Ga3Al2P4As (space group Cm), +2% uniaxial strain along [001] by DFT (PBEsol) → a-axis lattice constant 12.91 Å, cell length b 3.873 Å, lattice parameter c 9.704 Å, D<sub>calc</sub> 3.656 g/cm3, average distance from each atom to its closest neighbor 2.373 Å, smallest first-neighbour distance of phosphorus 2.357 Å